First-principles data

Q: What does LDA give for Sn₂HfGeSi₂N₈ in Pm ((001) in-plane biaxial strain of +0.8%)?
A: The lattice constant a is 8.223 Å, the lattice constant b is 3.176 Å, the lattice constant c is 8.196 Å, the density is 5.788 g/cm³, the mean distance to the nearest neighbour is 1.831 Å and the shortest distance from Ge to its first shell of neighbours is 1.812 Å.

Q: What does PBEsol give for CdZn3Se4 in P-43m?
A: The volume is 23.8 Å³ per atom.

Task: estimate the HSE06 result for Y₂ScInN₄ in Cm.
Answer: calculated band gap 2.04 eV

Q: What does PBE give for Ca2SnZrO6 in Fm-3m?
A: The calculated band gap is 3.64 eV.

Task: estimate the HSE06@PBE result for Li₂TaNbO₆ in P4/m (at 2 GPa).
Answer: calculated smallest direct gap 4.226 eV

Task: estimate the PET-MAD-S 1.6 (machine-learned potential) result for W₂MoO₉ in Cmmm (-1% [010] uniaxial strain).
Answer: energy relative to the unstrained cell 1.628 meV/atom and uniaxial stress, positive in tension -3.551 GPa

Q: What does HSE06 give for MnGeS₂ in C2/m ((001) in-plane biaxial strain of -0.5%)?
A: The net moment is 0.00 μB per atom.

Q: What does MACE-MPA-0+D3(BJ) (machine-learned potential) give for YAl₄N₅ in Immm?
A: The lowest optical phonon at the zone centre (negative if imaginary) is -236.6 cm⁻¹.